First-principles data

According to r²SCAN+U, the ferrous metasilicate(110) surface in #15 (top layer O, then Fe) has a calculated gap at face of 2.60 eV.
According to r²SCAN+U, the δ-manganese orthogermanate(101) surface (top layer O, then O) has a calculated gap at face of 1.50 eV.
At the r²SCAN level, the chalcopyrite zinc germanium arsenide(001) surface (top layer half a layer of As, then ZnGe) shows a calculated gap at face of 0.60 eV.
According to r²SCAN+U, the LaMoO₄(110) surface in #63 (top layer 2 O, then Mo) has a calculated gap at face of 1.06 eV.